MoZn4In7Sn4P16 (P-4); DFT (r2SCAN); formation enthalpy: -0.3 eV per atom
ErCo3Si2 (10-11) (P63/mmc), spin-paired calculation; DFT (r2SCAN); surface energy per unit area: 2.4 J/m²
CsNaCa2Lu6O12 (C2/m); DFT (r2SCAN); magnetic moment: 0.0 μB/atom
Cu3WAsSe3 (Pma2); hybrid DFT (HSE06); theoretical energy band gap: 1.4 eV
BeAuF7 (P3); r2SCAN+rVV10; density: 4.40 g cm⁻³; energy above the convex hull of competing phases: 95 meV/atom; cohesive energy: 3.27 eV per atom
α-trisodium phosphate; hybrid DFT (HSE06); theoretical energy band gap: 6.2 eV
AgTaMoS4 (Cmcm); r2SCAN+rVV10; modulus of rigidity (G): 33 GPa; elastic modulus: 88 GPa
epsilon-NiIn (0001), slab: large; RPBE; ΔE_H (RPBE): -0.69 eV
SrTeO3 (strontium tellurite) (P21/m); hybrid DFT (HSE06); theoretical direct band gap: 3.17 eV
rock-salt lead selenide (Fm-3m); r2SCAN+rVV10; density: 8.21 g cm⁻³; energy above the convex hull of competing phases: -358 meV/atom; cohesive energy: 3.57 eV per atom [experimental value: density = 8.274 g/cm³ (NaCl type, 300 K), cohesive energy = 523 kJ/mol, or 2.71 eV per atom (heats of formation)]
LiCuI2 (I-42d); DFT (r2SCAN); modulus of rigidity (G): 9 GPa; elastic modulus: 24 GPa
Sc2NiSi6 (Cmmm), (131) surface, no spin; DFT (r2SCAN); surface energy per unit area: 1.4 J/m²